Computed values

Imm2 Cu2SnTe3(010) on C2/m NbSb2(20-1) | r²SCAN+rVV10 | ideal work of separation: 0.631 J m⁻² | shortest interatomic distance across the interface: 2.56 Å | work function difference (film minus the substrate): -0.146 eV
BaZnO2 (space group P3121) | r2SCAN | heat of formation: -2.3 eV atom⁻¹
single-layer BiOI on a Cu (111) electrode | r²SCAN+rVV10 | work per unit area to rigidly separate the interface: 0.479 J m⁻² | equilibrium interlayer distance d_eq: 2.83 Å | contact work function: 5.04 eV | vacuum level change (sheet-covered minus bare surface): -0.786 eV
fcc Au (111)/rhombohedral InSe (0001) interface | r²SCAN+rVV10 (remark: this method failed a lab check: work of separation) | ideal work of separation: 0.562 J m⁻²
F-43m NiMnSb(111) on P-3m1 Er2O2Se(0001) | r²SCAN+rVV10 (remark: this method failed a lab check: work of separation) | ideal work of separation: 0.988 J m⁻²
trigonal ZrS2 (0001) deposited on trigonal CaMg2N2 (0001) | r²SCAN+rVV10 with HSE06 band edges | valence band lineup (film measured from the substrate): -0.651 eV | conduction band lineup (film measured from the substrate): -2.29 eV
hexagonal Mg (10-10)/hexagonal NiAs (10-11) interface | r²SCAN+rVV10 | ideal work of separation: 2.15 J m⁻² | shortest interatomic distance across the interface: 2.43 Å | work function difference (film minus the substrate): -0.985 eV
Ni3Sn (space group P63/mmc) | r2SCAN | heat of formation: -0.1 eV atom⁻¹; vs experiment: formation enthalpy = -99.6 kJ/mol (LT, 298 K, nominal composition Ni0.74Sn0.26, tin solution calorimetry)
amorphous SiO2/HfO2 with a mixed-oxide dipole layer (75% Nd, 25% Sm) | r2SCAN (remark: a learned potential made the glass) | threshold voltage shift ΔV_th: -0.480 V | change in thickness on adding the layer: 2.75 Å | (E − E_crystalline oxide) per cation: -0.356 eV
cubic RuAl (100)/rocksaline MgMoN2 (10-12) interface | r²SCAN+rVV10 | shortest interatomic distance across the interface: 2.01 Å | dipole potential step across the interface: -0.106 eV
α-Al (100)/cubic KCl (100) interface | r²SCAN+rVV10 (remark: this method failed a lab check: work of separation) | ideal work of separation: 0.235 J m⁻²
hexagonal Mg (10-10)/cubic BeSe (110) interface | r²SCAN+rVV10 (remark: this method failed a lab check: work of separation) | ideal work of separation: 0.649 J m⁻²
fcc Pb (111)/trigonal Ac2O3 (0001) stack | r²SCAN+rVV10 with HSE06 band edges (remark: this method failed a lab check: a barrier's change between two metals on one substrate) | electron Schottky barrier: 2.11 eV | hole Schottky barrier: 2.77 eV
tetragonal CdSnAs2 (110)/cubic InP (110) interface | r²SCAN+rVV10 | ideal work of separation: 1.48 J m⁻² | shortest interatomic distance across the interface: 2.51 Å | dipole potential step across the interface: -0.0509 eV
Fm-3m KBr(100) on P63/mmc MoTe2(0001) | r²SCAN+rVV10 | ideal work of separation: 0.215 J m⁻² | shortest interatomic distance across the interface: 3.73 Å | dipole potential step across the interface: -0.266 eV
monoclinic Y2GeO5 (10-1)/monoclinic ZrO2 (11-1) interface | r²SCAN+rVV10 | ideal work of separation: 1.55 J m⁻² | shortest interatomic distance across the interface: 1.95 Å | dipole potential step across the interface: -0.276 eV